Simulation summary

[LDA] Sn₃FeMn₂ (Cmmm): density of states N(E) averaged over approximately E_F ± 0.4 eV = 0.712 states/eV per atom, spin polarisation in the vicinity of the Fermi level = -22.65 %, highest spin magnetic moment among all atomic sites = 2.343 μB
[r²SCAN+D3(BJ)] SiS₂ (P2₁/c), In atom occupying a Si lattice site, 25% In: calculated widest band gap in the vicinity of the Fermi level = 2.439 eV, calculated HOMO-LUMO gap = 0.225 eV
[HSE06] (010) GaInS₂Se surface (Cm), 3.8 Å film: valence band maximum below the vacuum level = 6.67 eV
[HSE06] Al₃Ga₃PAs₅ (P1), neutral P on the Al site (site 2 of 3), 24-atom cell, from the pure elements (remark: doubtful: it includes the strain energy of another functional's geometry): formation energy = 3.22 eV
[SevenNet-l3i5 (machine-learned potential)] AlRuBa₂O₆ (Fm3̄m), neutral Ba vacancy, 30-atom cell, from the pure elements (remark: not the ground state): formation energy = 7.26 eV
[HSE06] BaSi2 (P4332), N substituting for Si, 12.5% N: calculated widest band gap in the vicinity of the Fermi level = 0.251 eV, calculated HOMO-LUMO gap = 0.000 eV; vs experiment: undoped BaSi2 (phase not stated): band gap 1.3 eV (approximate value)
[HISS] Pd₂Te₂SeS, B atom occupying a Se lattice site in a sheet, 1 in 4: density of states N(E) averaged over approximately E_F ± 0.4 eV = 0.271 states/eV per atom
[HSE06] Zr3Co2PdAl3 (P-62m), (10-10) surface, 6.0 Å film: density of states N(E) averaged over approximately E_F ± 0.2 eV = 0.729 states/eV per atom
[HSE06] Ga₂Cu₂Ni₂TiHf (P4̄m2), neutral Cu vacancy, 32-atom cell, from the pure elements (remark: doubtful: it includes the strain energy of another functional's geometry): formation energy = 0.17 eV
[HSEsol] (110) GaGe₂Bi surface (I4̄2d), 6.4 Å film (remark: doubtful: it includes the strain energy of another functional's geometry): surface energy = 0.68 J/m^2
[HSE06] Ca2Mg5Y (I4/mmm), (100) surface, 8.0 Å film (remark: doubtful): density of states N(E) averaged over approximately E_F ± 0.2 eV = 0.576 states/eV per atom
[r2SCAN] FeV₃Nb₂ (R3̄m), Mn atom occupying a Fe lattice site, 1 in 4: density of states N(E) averaged over approximately E_F ± 0.4 eV = 0.853 states/eV per atom
[HSE06] KBiSSe (R3m), (11-20) surface, 6.2 Å film: valence band maximum below the vacuum level = 4.93 eV
[DD-r²SCANH] Sn₄ZrS₇Se₃ (P3m1), As atom occupying a Se lattice site (site 1 of 3), 1 in 9 (remark: doubtful: a missing or small moment may come from starting with too little spin, or none): calculated widest band gap in the vicinity of the Fermi level = 0.511 eV, total magnetic moment per cell = 0.000 μB, highest spin magnetic moment among all atomic sites = 0.000 μB
[PBEsol] Pb₄Sr₂Te₃Se₃ (C2/m): electron effective mass m* = 0.20 m₀
[r2SCAN] Ga₆P₂AsSb₃ (P1): cell length a = 4.107 angstrom, unit-cell edge length b = 6.778 angstrom, c-axis lattice parameter = 10.85 angstrom
[BLYP] LaIrSbO6 (P312), F substituting for O, 1 in 18: density of states N(E) averaged over approximately E_F ± 0.4 eV = 0.476 states/eV per atom, spin polarisation in the vicinity of the Fermi level = -31.59 %, total magnetic moment per cell = 1.99 μB, highest spin magnetic moment among all atomic sites = 0.451 μB
[HSE06] Hf3Zr3B3N2 (Cm) (remark: doubtful: it includes the strain energy of another functional's geometry): mixing energy relative to Zr₆B₃N₂ and Hf₆B₃N₂ in the C2/m structure = 2.440 meV atom⁻¹
[LDA] InAl3Sb4 (Cm), (010) surface, 4.4 Å film: electron affinity = 3.70 eV
[mTASK] Bi₂MgO₄ (C2/m), As atom occupying an O lattice site (next to 1 Bi and 2 Mg), 1 in 16: total magnetic moment per cell = 0.997 μB, highest spin magnetic moment among all atomic sites = 0.384 μB
[HSE06] (101̄1) BiCaBaBr surface (R3̄m), 9.0 Å film: valence band maximum below the vacuum level = 4.01 eV
[LDA] 2H-WTe₂, Pt atom occupying a W lattice site, 1 in 8 (remark: doubtful: it includes the strain energy of another functional's geometry): substitution energy = 1.25 eV
[r2SCAN] AgPdZr₄ (P4/mmm), neutral Zr vacancy (12-fold site), 24-atom cell, from the pure elements: formation energy = 3.04 eV
[r2SCAN] (100) Al₂Au₂Y surface (I4/mmm), 6.1 Å film: electron work function = 4.04 eV
[PBEsol] Zn₂PdCo (P4/mmm): density of states N(E) averaged over approximately E_F ± 0.2 eV = 0.597 states/eV per atom, mean Fermi velocity ⟨v_F⟩ = 3.135 10⁵ m/s
[PBEsol] Ta3VN4 (P-6m2): elastic modulus C44 = 246.9 GPa, ν_H = 0.213, longitudinal wave speed c_L in a polycrystal = 7.197 km/s, polycrystalline shear wave velocity = 4.347 km/s, Debye temperature from elastic wave velocities = 661.4 K
[HSE06] (112̄0) Ga₂Pt₄HfY surface (P6̄m2), 4.3 Å film (remark: doubtful: it includes the strain energy of another functional's geometry): surface energy = 1.58 J/m^2
[r2SCAN] PtAg3 (Pm-3m), Bi substituting for Pt, 1 in 8: cell length a = 4.084 angstrom, average distance from the impurity site to the 12 nearest atoms = 2.978 angstrom, change in average atomic volume = 2.442 %
[rMS-RPBEl] Ag₃Au (Pnma): density of states N(E) averaged over approximately E_F ± 0.4 eV = 0.252 states/eV per atom
[BEEF-vdW] β′-MoO₃, Lu atom occupying a Mo lattice site (site 1 of 2), 1 in 8: total magnetic moment per cell = 3 μB, highest spin magnetic moment among all atomic sites = 0.693 μB
[PBEsol] AgScSrTe₃ (P2₁/m): Voigt–Reuss–Hill shear modulus = 17.51 GPa, aggregate Young's modulus Y (VRH) = 45.78 GPa, ν_H = 0.307, longitudinal wave speed c_L in a polycrystal = 3.213 km/s, polycrystalline shear wave velocity = 1.695 km/s
[r²SCAN+D3(BJ)-ATM+SOC] Mo3S2Se3Te (Cm), sheet, 1 layer: ΔE_f = -0.70 eV atom⁻¹